Simulation summary

Compound	Space group	System	Functional	Remark	Result
WSn3S4Se4	R3m	P substituting for S (next to 3 Sn), 1 in 8	HISS	doubtful: the average over energy may be far from the value at the Fermi level itself, and can even change the other way	N(E) within ~0.4 eV of EF 0.345 states/eV per atom
Hf2Ti2Cr3N7	R3m, no. 160	-	N12	-	N(E) within ~0.4 eV of EF 0.349 states/eV per atom; electron spin polarization in an energy window around EF -26.49 %; highest spin magnetic moment among all atomic sites 2.193 μB
BaSrMn2O5	P4/mmm, no. 123	substitutional zinc on the manganese site (ZnMn), site fraction 1/8	DFT-r2SCAN	not the ground state	N(E) within ~0.4 eV of EF 0.146 states/eV per atom; electron spin polarization in an energy window around EF 99.63 %; M_tot per cell 27 μB; highest spin magnetic moment among all atomic sites 3.447 μB
RuB	P-6m2	Zn substituting for Ru, 5.56% Zn	rev-vdW-DF2	-	N(E) within ~0.4 eV of EF 0.334 states/eV per atom
Y2PtAl6Ge4	R-3m, no. 166	-	r2SCAN+rVV10	-	N(E) within ~0.4 eV of EF 0.211 states/eV per atom
MgIn2Y3Zn3	Amm2, no. 38	-	OFR2	-	N(E) within ~0.4 eV of EF 0.506 states/eV per atom
ZrPtAl	P-62m, no. 189	-	HISS+SOC	doubtful: the cells may differ in a second way, such as a distortion that only some of them made, so their differences needn't come from the stated change	N(E) within ~0.4 eV of EF 0.461 states/eV per atom
Ag2PbTe3	Cm, no. 8	-	DFT-PBEsol	-	N(E) within ~0.4 eV of EF 0.481 states/eV per atom
TaNbAgS4	-	two-dimensional (2D) nanosheet	DFT-PBEsol	-	N(E) within ~0.4 eV of EF 0.406 states/eV per atom
Cs2AgPbCl6	Fm-3m, no. 225	-	vdW-DF3-opt1	-	N(E) within ~0.4 eV of EF 0.153 states/eV per atom
γ-titanium aluminide	P4/mmm, no. 123	substitutional tantalum on the titanium site (TaTi), site fraction 1/16	DFT-HSE06	-	N(E) within ~0.4 eV of EF 0.575 states/eV per atom
HfTiSe2Te2	P3m1	As substituting for Te (site 1 of 4), 1 in 12	r2SCAN+D3(BJ)-ATM	-	N(E) within ~0.4 eV of EF 0.315 states/eV per atom
Hf3P	I-4, no. 82	-	HSE12	-	N(E) within ~0.4 eV of EF 0.369 states/eV per atom
BaAg2Sb2	Cmme, no. 67	substitutional lanthanum on the barium site (LaBa), site fraction 1/6	WC	-	N(E) within ~0.4 eV of EF 0.278 states/eV per atom
CrMnCoSi	F-43m, no. 216	neutral vacant chromium site (VCr), simulation box of 32 atoms	DFT-PBEsol	doubtful	N(E) within ~0.4 eV of EF 0.585 states/eV per atom; electron spin polarization in an energy window around EF 55.74 %; M_tot per cell 16.09 μB; highest spin magnetic moment among all atomic sites 2.619 μB
Mg3LaRh8	Cm, no. 8	neutral magnesium-on-rhodium antisite defect (MgRh) (site 4 of 4), simulation box of 36 atoms	DFT-HSE06	-	N(E) within ~0.4 eV of EF 0.525 states/eV per atom